rev-vdW-DF2//r2SCAN+rVV10 gives the reaction Hf* + 4 F* + 4 Hhfac(g) → Hf vacancy + Hf(hfac)4(g) + 4 HF(g) at a top Hf atom (originally bonded to 6 F; already out on the surface, 6.3 Å from its lattice site) on fluorinated monoclinic HfO2(-111), with 18.3 F per nm² (in a rebuilt form of the surface, 1.31 nm² cell) (remark: r2SCAN+rVV10 missed its lab check on which materials etch; the surface has many rebuilt forms, and lower ones may exist; the surface is metastable, as it has a lower form) an overall reaction energy per atom removed of 1.72 eV.
rev-vdW-DF2//r2SCAN+rVV10 gives the reaction Ga* + 3 F* + CH3OH(g) → Ga vacancy + GaF2(OCH3)(g) + HF(g) at a top Ga atom (originally bonded to 6 F) on GaF3 (01-12) facet at its site of sixfold coordination (2.01 nm² cell) (remark: r2SCAN+rVV10 missed its lab check on which materials etch) an overall reaction energy per atom removed of 3.80 eV.
RPBE//r2SCAN+rVV10 gives the etch reaction ZrF4(s) + CH3COOH(g) → ZrF3(CH3COO)(g) + HF(g) of bulk solid phase of ZrF4 (C2/c) (remark: only r2SCAN+rVV10 has a lab check's verdict) an overall reaction energy per atom removed of 0.71 eV.
r2SCAN+rVV10 predicts that the reaction Al* + 3 F* + HI(g) → Al vacancy + AlF2I(g) + HF(g) at a top Al atom (originally bonded to 5 F) on α-AlF3, (11-20) surface (1.39 nm² cell) (remark: this method missed its lab check on which materials etch) has an overall reaction energy per atom removed of 4.60 eV.
RPBE//r2SCAN+rVV10 gives the etch reaction SnF4(s) + 2 HI(g) → SnF2I2(g) + 2 HF(g) of bulk solid phase of SnF4 (I4/mmm) (remark: only r2SCAN+rVV10 has a lab check's verdict) an overall reaction energy per atom removed of -1.06 eV.